DFT results

* Pt₃Cu₄Au₂ (C2/m): r²SCAN calculated electronic band gap Eg with SOC included 0.00 eV
* Mg₄Ga₅Al₂ (P2/m): r²SCAN plasma energy ħω_p 7.73 eV, RMS Fermi velocity 10.5 ×10⁵ m/s, interconnect figure of merit ρλ 9.38 ×10⁻¹⁶ Ω m², plasma frequency along the direction where it is lowest 7.20 eV, largest intraband plasma frequency 8.18 eV, product of resistivity and electron mean free path along the most favourable axis 8.30 ×10⁻¹⁶ Ω m²
* Ba₂Pt₃Sn₄Ge (P-4m2): r²SCAN shortest Pt–Sn bond length 2.69 Å, shortest Sn–Ge bond length 2.78 Å, shortest Ba–Pt bond length 3.57 Å
* FeRu₄Ga₃ (P4/mmm): r²SCAN Fe 3d PDOS per atom integrated over occupied states 6.4, normalized first moment of the occupied Fe 3d projected density of states about EF -3.58 eV, Ru 4d PDOS per atom integrated over occupied states 7.5, normalized first moment of the occupied Ru 4d projected density of states about EF -2.30 eV, Ga 4s PDOS per atom integrated over occupied states 1.0, normalized first moment of the occupied Ga 4s projected density of states about EF -7.52 eV
* La₂RuIrP₂O₂ (P-4m2): r²SCAN plasma energy ħω_p 2.79 eV, RMS Fermi velocity 5.91 ×10⁵ m/s, interconnect figure of merit ρλ 37.4 ×10⁻¹⁶ Ω m², plasma frequency along the direction where it is lowest 0.28 eV, largest intraband plasma frequency 3.41 eV, product of resistivity and electron mean free path along the most favourable axis 25.0 ×10⁻¹⁶ Ω m²
* Cs₂Pa₂S₅ (Cmce): r2SCAN+rVV10 μ0M 0.095 T
* Ti₂NiRh₂CuAl₂ (P-4m2): r²SCAN shear modulus G 68.4 GPa, modulus of elasticity in tension 183 GPa, Poisson's ratio ν 0.34, mass density 7.28 g/cc, bulk modulus of elasticity 185 GPa, universal anisotropy index A^U 1.7
* Tb₃FeGaS₇ (P6₃): r²SCAN Tb 5d PDOS per atom integrated over occupied states 1.8, Fe 3d PDOS per atom integrated over occupied states 6.4, occupied Fe 3d band centre relative to the VBM -3.24 eV, Ga 4s PDOS per atom integrated over occupied states 0.9, occupied Ga 4s band centre relative to the VBM -8.69 eV, Ga 4p PDOS per atom integrated over occupied states 1.7
* Ba2Ga3Sn (Pmm2): r²SCAN reflection dip wavelength λ_dip 520 nm, reflectance at the local minimum of the reflection spectrum 36 %
* Sr₅Cr₅O₁₄ (R-3m): r2SCAN+U partial DOS of Sr 4d states at EF per eV and Sr atom 0.043, partial DOS of Cr 3d states at EF per eV and Cr atom 0.91, partial DOS of O 2p states at EF per eV and O atom 0.31
* BaGeB₂Se₆ (P1): r²SCAN effective mass of holes at an angle of 20° to [111] 0.61 m0, effective mass of holes at an angle of 17° to [1−11] 2.1 m0, effective mass of holes at an angle of 20° to [10−1] 5.2 m0
* Y₃Rh₄Sn₄ (Immm): r²SCAN CIELAB lightness 74, a* 1, colour coordinate b* 8, chroma C* 8
* Ti2Co3 (I4/mmm): r²SCAN ρλ along the worst axis 15.1 ×10⁻¹⁶ Ω m², degree of transport spin polarisation 28 %
* La₂Rh₃InAs₄ (P-4m2): r²SCAN normalized first moment of the occupied As 4p projected density of states about EF -4.22 eV
* LaMgAgIn (F-43m): r²SCAN absorptive part of the interband relative permittivity at 0.5 eV 6.1, absorptive part of the interband relative permittivity at 0.75 eV 13, absorptive part of the interband relative permittivity at 1 eV 23, absorptive part of the interband relative permittivity at 1.25 eV 26, absorptive part of the interband relative permittivity at 1.5 eV 30, absorptive part of the interband relative permittivity at 2 eV 21
* Sc₃CuAl (Cmcm): r²SCAN Sc 3d PDOS per atom integrated over occupied states 1.9, normalized first moment of the occupied Sc 3d projected density of states about EF -1.38 eV, Cu 3d PDOS per atom integrated over occupied states 9.7, normalized first moment of the occupied Cu 3d projected density of states about EF -3.04 eV, Al 3p PDOS per atom integrated over occupied states 2.8, normalized first moment of the occupied Al 3p projected density of states about EF -2.06 eV